Computed values

According to LDA, ZnCdHgS3 [Cc] (remark: doubtful: it includes the strain energy of another functional's geometry) has an enthalpy of mixing ΔH_mix from the Cmc21 end members Cd2HgS3 and Zn2HgS3 of 2.083 meV per atom.